First-principles data

| formula | case | method | remark | smallest interatomic distance between non-bonded adsorbate Ge and surface H atoms [Å] | largest Ge-H bond length change upon adsorption [Å] |
|---|---|---|---|---|---|
| adsorbed GeH₄ on the NH-terminated TiN(111) surface, with NH groups occupying all of the next N positions | coverage 1.08 per nm², intact | r2SCAN+rVV10 | an idealized termination | 2.99 | 0.003 |